DFT results

compound; space group; system; functional; result
Rh₆NbHf; P4/mmm; neutral niobium on the rhodium site (NbRh) (site 2 of 2), 32 atoms per supercell; HSE12s; density of electronic states g(E) within roughly 0.4 eV on either side of the Fermi level 0.453 states/eV per atom
BiPd₈Pt₂; P1̄; -; MS-PBEl; density of electronic states g(E) within roughly 0.4 eV on either side of the Fermi level 1.219 states/eV per atom
AlAg₂Au₅; Pbam; -; MGGAC; density of electronic states g(E) within roughly 0.4 eV on either side of the Fermi level 0.238 states/eV per atom
Ca2CuO3; Immm; Cd substituting for Ca, 1 in 10; PBEsol; density of electronic states g(E) within roughly 0.4 eV on either side of the Fermi level 0.130 states/eV per atom
Zr₃CN₂; P6̄m2; -; BEEF-vdW; density of electronic states g(E) within roughly 0.4 eV on either side of the Fermi level 0.267 states/eV per atom
Bi₂Ag₅O₆; P3̄1m; substitutional manganese on the silver site (MnAg) (3-fold site), sublattice concentration 1/15; MS1; "density of electronic states g(E) within roughly 0.4 eV on either side of the Fermi level 0.088 states/eV per atom; spin polarisation near the Fermi level -13.26 %; net magnetic moment of the simulation cell (spin only) 2.998 μ_B; maximum atom-resolved spin moment 2.660 μ_B"
PdRh₅Se₈; I4̄m2; neutral vacant rhodium site (VRh) (4-fold site), 28 atoms per supercell; PBEsol; density of electronic states g(E) within roughly 0.4 eV on either side of the Fermi level 0.548 states/eV per atom
NiAs-type TiSe; P63/mmc; Zn substituting for Ti, 1 in 18; HISS; density of electronic states g(E) within roughly 0.4 eV on either side of the Fermi level 0.451 states/eV per atom